Si-doped Al Σ5 (310)[001] symmetric tilt grain boundary (fcc), substituted for Al where the boundary is most open, one solute atom per 1.01 nm² of grain boundary by DFT-r2SCAN (remark: this method missed its lab check) => segregation energy relative to a substitutional site in bulk Al (negative = favorable segregation) 0.04 eV